| Compound | Space group | Case | experiment | Functional | Remark | Result |
|---|---|---|---|---|---|---|
| Al2TaNbO8 | Cm | - | - | DFT (PBE) | - | harmonic average of the effective mass of holes over crystal directions 2.946 m_e; alloy formation enthalpy from the C2/m parent compounds AlTaO₄ and AlNbO₄ 0.287 meV/atom |
| In₃Al₃Sb₃PAs₂ | Cm, No. 8 | - | - | MACE-MPA-0+D3(BJ) (machine-learned potential) | - | bulk modulus B 59 GPa |
| ordered InAl₀.₅Ga₀.₅O₃ | Cm, No. 8 | - | - | SCAN | doubtful: it includes the strain energy of another functional's geometry | alloy formation enthalpy from the Cm parent compounds InGaO₃ and InAlO₃ -2.131 meV/atom |
| BiSb₃SeTe₅ | R3m, No. 160 | Cl_Se, on 1 of 4 sublattice sites | - | PET-OMat-S+D3(BJ) (machine-learned potential) | - | substitution energy E_sub -0.69 eV |
| WMoS2Se2 | Pm | neutral Mo vacancy (next to 2 S and 4 Se), 24-atom cell | - | PBE+D3(BJ) | - | average outward relaxation of the first-neighbor shell around the defect -0.025 Å; max. displacement of host atoms 0.396 Å |
| indium aluminum arsenide InAl₂As₃ | Imm2, No. 44 | (010)-oriented surface, t_film = 12.4 Å | - | SCAN | - | E_vac − E_CBM 4.23 eV |
| yttrium scandium indium nitride YScInN₃ | P3m1, No. 156 | - | - | HSE06 hybrid DFT | - | calculated largest gap near EF 2.231 eV; calculated occupied-unoccupied gap 2.231 eV |
| Hg | P63/mmc | - | Hg (solid, R-3m): band gap = 0 eV (a metal, no gap) | DFT (PBEsol) | - | calculated E_gap 0.00 eV |